First-principles data

MACE-MPA-0 (machine-learned potential) predicts that O6SnTi2 in P-31m has an E_f of -2.68 eV/atom.
PET-OMat-S (machine-learned potential) predicts that Al5ScY4 in P4/mmm has an E_f of -0.43 eV/atom.